HSE06 ΔSCF on r²SCAN+rVV10 geometries run on bare monoclinic ZrO2(-111), surface Zr atom (bonded to 7 O, and to F of the adsorbate; 1.4 Å below the adsorbate-free surface's top heavy atom) beside reacted CF2 (split into CF (on O and Zr) and F (on Zr)), coverage 0.75 per nm² (remark: its lab check passed, but had no case like this; its calibration, in a metal, may not carry over; other products may be lower; less sure for a transition metal in a compound) finished: EB(Zr 3d5/2) (adsorbate-free surface E_vac = 0, calibrated to one experimental line) = 186.52 eV
HSE06 ΔSCF on r²SCAN+rVV10 geometries run on amorphous HfO₂ with 6.7 F atoms/nm², Zr atom (bonded to 4 Cl, and to 2 F of the surface) of intact adsorbed ZrCl4, coverage 0.84 per nm² (remark: its lab check passed, but had no case like this; one small patch, and a learned potential made the glass; the surface is metastable, as it has a lower form; its calibration, in a metal, may not carry over; a bond of the surface opens; less sure for a transition metal in a compound) finished: EB(Zr 3d5/2) (adsorbate-free surface E_vac = 0, calibrated to one experimental line) = 188.99 eV